Calculated properties

At the r²SCAN with the gap of HSE06, with independent particles level, Ba<sub>5</sub>As<sub>3</sub>O [I4/mcm, No. 140] shows a highest principal long-wave refractive index of 3.04 and an energy of the single oscillator that stands for its dispersion of 2.3 eV.
According to r²SCAN+rVV10 with the gap of HSE06, with independent particles, MgBe<sub>2</sub>N<sub>2</sub> [I4/mcm, No. 140] has a highest principal long-wave refractive index of 2.15 and an energy of the single oscillator that stands for its dispersion of 8.0 eV.
At the r²SCAN with the gap of HSE06, with independent particles level, ZnSb2O6 [P42/mnm] shows a highest principal long-wave refractive index of 2.02 and an energy of the single oscillator that stands for its dispersion of 9.5 eV.
At the r²SCAN with the gap of HSE06, with independent particles level, PbInIO<sub>6</sub> [P312, No. 149] (gap: HSE06) shows a highest principal long-wave refractive index of 2.02 and an energy of the single oscillator that stands for its dispersion of 7.7 eV.
According to r²SCAN+rVV10 with the gap of HSE06, with independent particles, wurtzite-stannite CZGS has a highest principal long-wave refractive index of 2.68 and an energy of the single oscillator that stands for its dispersion of 5.1 eV.
At the r²SCAN+rVV10 with the gap of HSE06, with independent particles level, Zn<sub>5</sub>Te<sub>4</sub>Se [P3m1, No. 156] shows a highest principal long-wave refractive index of 2.70 and an energy of the single oscillator that stands for its dispersion of 5.0 eV.
According to r²SCAN with the gap of HSE06, with independent particles, NaSrHfTaO6 [Pc] has a highest principal long-wave refractive index of 2.00 and an energy of the single oscillator that stands for its dispersion of 9.2 eV.
At the r²SCAN with the gap of HSE06, with independent particles level, Pb<sub>3</sub>Ti<sub>2</sub>O<sub>7</sub> [I4/mmm, No. 139] shows a highest principal long-wave refractive index of 2.59 and an energy of the single oscillator that stands for its dispersion of 6.3 eV.
At the r²SCAN with the gap of HSE06, with independent particles level, AgHg2GaS4 [I-42m] shows a highest principal long-wave refractive index of 2.65 and an energy of the single oscillator that stands for its dispersion of 3.9 eV.
According to r²SCAN, with independent particles, Ag<sub>2</sub>ZnIn<sub>2</sub>S<sub>5</sub> [C222<sub>1</sub>, No. 20] (gap: own) has a highest principal long-wave refractive index of 2.58 and an energy of the single oscillator that stands for its dispersion of 3.7 eV.
At the r²SCAN with the gap of HSE06, with independent particles level, half-Heusler TaRuSb shows a highest principal long-wave refractive index of 4.03 and an energy of the single oscillator that stands for its dispersion of 4.0 eV.
According to r²SCAN with the gap of HSE06, with independent particles, La<sub>3</sub>BiO<sub>7</sub> [Cmcm, No. 63] has a highest principal long-wave refractive index of 2.07 and an energy of the single oscillator that stands for its dispersion of 8.0 eV.
At the r²SCAN with the gap of HSE06, with independent particles level, Sr<sub>2</sub>YTaO<sub>6</sub> [I4/m, No. 87] shows a highest principal long-wave refractive index of 1.97 and an energy of the single oscillator that stands for its dispersion of 9.7 eV.
At the r²SCAN with the gap of HSE06, with independent particles level, inverse spinel Zn2SnO4 [Imma] shows a highest principal long-wave refractive index of 1.94 and an energy of the single oscillator that stands for its dispersion of 9.3 eV.
At the r²SCAN, with independent particles level, PbTi<sub>2</sub>O<sub>5</sub> [C2, No. 5] (gap: own) shows a highest principal long-wave refractive index of 2.51 and an energy of the single oscillator that stands for its dispersion of 5.8 eV.
At the r²SCAN with the gap of HSE06, with independent particles level, CaLaAlO4 [Cmcm] shows a highest principal long-wave refractive index of 1.96 and an energy of the single oscillator that stands for its dispersion of 10.6 eV.
According to r²SCAN with the gap of HSE06, with independent particles, Mg<sub>2</sub>CdTe<sub>3</sub> [Cc, No. 9] has a highest principal long-wave refractive index of 2.39 and an energy of the single oscillator that stands for its dispersion of 5.3 eV.
At the r²SCAN with the gap of HSE06, with independent particles level, K<sub>2</sub>ZnGeTe<sub>4</sub> [I-42m, No. 121] shows a highest principal long-wave refractive index of 2.87 and an energy of the single oscillator that stands for its dispersion of 4.0 eV.
At the r²SCAN with the gap of HSE06, with independent particles level, Sn3GeO8 [P3221] shows a highest principal long-wave refractive index of 1.74 and an energy of the single oscillator that stands for its dispersion of 8.8 eV.
At the r²SCAN with the gap of HSE06, with independent particles level, BaSrLuBiO6 [Pc] shows a highest principal long-wave refractive index of 2.05 and an energy of the single oscillator that stands for its dispersion of 7.8 eV.
At the r²SCAN with the gap of HSE06, with independent particles level, Ti<sub>3</sub>GeO<sub>8</sub> [C222, No. 21] shows a highest principal long-wave refractive index of 2.20 and an energy of the single oscillator that stands for its dispersion of 7.7 eV.
According to r²SCAN, with independent particles, Pb<sub>2</sub>TiO(AsO<sub>4</sub>)<sub>2</sub> [C2/c, No. 15] (gap: own) has a highest principal long-wave refractive index of 2.30 and an energy of the single oscillator that stands for its dispersion of 5.8 eV.
At the r²SCAN+rVV10 with the gap of HSE06, with independent particles level, BaGa<sub>2</sub>As<sub>2</sub> [P2<sub>1</sub>/c, No. 14] shows a highest principal long-wave refractive index of 3.49 and an energy of the single oscillator that stands for its dispersion of 3.5 eV.
According to r²SCAN with the gap of PBE0, with independent particles, double perovskite LiLa<sub>2</sub>TaO<sub>6</sub> (gap: own) has a highest principal long-wave refractive index of 2.01 and an energy of the single oscillator that stands for its dispersion of 10.6 eV.
According to r²SCAN with the gap of HSE06, with independent particles, MgCd<sub>7</sub>O<sub>8</sub> [Fm-3m, No. 225] has a highest principal long-wave refractive index of 2.20 and an energy of the single oscillator that stands for its dispersion of 6.1 eV.
According to r²SCAN with the gap of HSE06, with independent particles, CaB<sub>2</sub>C<sub>6</sub> [Fmm2, No. 42] has a highest principal long-wave refractive index of 3.52 and an energy of the single oscillator that stands for its dispersion of 2.1 eV.
At the r²SCAN+rVV10 with the gap of HSE06, with independent particles level, ε-InSe shows a highest principal long-wave refractive index of 2.87 and an energy of the single oscillator that stands for its dispersion of 3.4 eV.
At the r²SCAN with the gap of HSE06, with independent particles level, LaMoN<sub>3</sub> [C2/c, No. 15] shows a highest principal long-wave refractive index of 2.79 and an energy of the single oscillator that stands for its dispersion of 5.4 eV.
At the r²SCAN+rVV10 with the gap of HSE06, with independent particles level, Mg<sub>3</sub>Ga<sub>2</sub>Se<sub>6</sub> [R3, No. 146] shows a highest principal long-wave refractive index of 2.31 and an energy of the single oscillator that stands for its dispersion of 5.9 eV.
According to r²SCAN+rVV10 with the gap of HSE06, with independent particles, CuIn5Te8 [P-4] has a highest principal long-wave refractive index of 3.16 and an energy of the single oscillator that stands for its dispersion of 3.1 eV.
According to r²SCAN with the gap of HSE06, with independent particles, SrZrGeO<sub>5</sub> [C2/c, No. 15] has a highest principal long-wave refractive index of 1.87 and an energy of the single oscillator that stands for its dispersion of 10.0 eV.
At the r²SCAN+rVV10 with the gap of HSE06, with independent particles level, Li<sub>2</sub>CdGeTe<sub>4</sub> [I-42m, No. 121] shows a highest principal long-wave refractive index of 2.69 and an energy of the single oscillator that stands for its dispersion of 4.1 eV.